Calculated properties

wurtzite aluminum nitride (P63mc, No. 186), W substituting for Al (WAl), charge +1, spin 1, about C3v symmetry, nucleus: N with 3 Al at 1.90 to 1.92 Å and 1 W at 1.97 Å, 1.97 Å from the atom with the most spin, mean of 3 alike
functional: hybrid DFT (HSE06)
nitrogen-14 hyperfine interaction tensor eigenvalue closest to zero: 1.42 MHz
nitrogen-14 hyperfine interaction tensor eigenvalue with the middle absolute value: -2.64 MHz
¹⁴N hyperfine A-tensor eigenvalue with the largest absolute value: -3.64 MHz
core contribution to A_iso(¹⁴N): -1.00 MHz